## InGeP (space group Pmn2_1, #31)
r2SCAN+rVV10 results
enthalpy of formation: -0.21 eV per atom

## HfNb2Sn (space group P4_2/mmc, #131)
PBEsol results
enthalpy of formation: -0.20 eV per atom

## CsWOF6 (space group Cm, #8)
r2SCAN+rVV10 results
enthalpy of formation: -2.80 eV per atom

## HfNb (space group Pm-3m)
r2SCAN results
enthalpy of formation: 0.15 eV per atom

## W4Al3B4 (space group Immm)
r2SCAN+rVV10 results
enthalpy of formation: -0.32 eV per atom

## HfNiGa (space group P-62m, #189)
r2SCAN results
enthalpy of formation: -0.67 eV per atom

## ScAlO3 (space group P2_1/c, #14)
r2SCAN results
enthalpy of formation: -3.55 eV per atom

## KMnVO4 (space group R-3, #148)
r2SCAN+U results
enthalpy of formation: -2.36 eV per atom

## ordered W0.5Mo0.5TeSe (space group P-6m2, #187)
rev-vdW-DF2 results
enthalpy of formation: -0.37 eV per atom

## Rb4Cu2HgO4 (space group Pbam, #55)
r2SCAN+U results
enthalpy of formation: -1.12 eV per atom

## LiZr3TaN6 (space group Fdd2, #43)
r2SCAN results
enthalpy of formation: -1.51 eV per atom

## Y6C2O2N (space group P-3m1)
r2SCAN results
enthalpy of formation: -1.76 eV per atom

## NaTl2BiF6 (space group P2_1/c, #14)
r2SCAN results
enthalpy of formation: -2.38 eV per atom

## MnAu3 (space group Pm-3m, #221)
r2SCAN results
enthalpy of formation: -0.19 eV per atom

## Fe2Ni (space group P-3m1)
r2SCAN results
enthalpy of formation: 0.00 eV per atom

## CsGe2Br5 (space group P1, #1)
r2SCAN+rVV10 results
enthalpy of formation: -0.97 eV per atom

## ScNb3O6 (space group P6322)
r2SCAN results
enthalpy of formation: -2.96 eV per atom

## SrOs2B2 (space group Fddd, #70)
r2SCAN results
enthalpy of formation: -0.24 eV per atom

## LiHf6N8 (space group Fm-3m, #225)
r2SCAN results
enthalpy of formation: -1.68 eV per atom

## BaLa3LuSi3O13 (space group P2_1, #4)
r2SCAN results
enthalpy of formation: -3.52 eV per atom

## NaAg3Ti2Se6 (space group P31m, #157)
r2SCAN+rVV10 results
enthalpy of formation: -0.80 eV per atom

## α-SrTa2O6
r2SCAN results
enthalpy of formation: -3.30 eV per atom

## Ge2Br (space group P-3m1, #164)
rev-vdW-DF2 results
enthalpy of formation: -0.23 eV per atom

## CuPd3O4 (space group Cmmm, #65)
r2SCAN+rVV10 results
enthalpy of formation: -0.68 eV per atom